First-principles data

AlCrO4H2 [P-3m1] was studied in HSE06 hybrid DFT, where its theoretical E_gap equals 5.3 eV. Within r2SCAN meta-GGA, CrLaC₂ [Cc] is found to have a max. atomic moment of 2.34 μB, a spontaneous magnetization of 0.00 T, an abs((N_↑ − N_↓)/(N_↑ + N_↓)) at E_F of 0.0 % and a magnetic energy difference ΔE = E_other − E_FM (lowest-energy other order) of -9.5 meV per magnetic atom.